AuCu3-type In3Sc in Pm-3m
functional: DFT-r2SCAN
density: 7.14 g/cm³
cohesive energy per atom: 3.20 eV atom⁻¹
total density of states (TDOS) at EF: 0.52 per eV per atom